Calculated properties

Calculations on an Os_Fe center in CaFeRuSi₂ (No. 119) (1 out of 5) with MACE-MPA-0 (machine-learned potential) yield a substitution energy E_sub of -0.19 eV.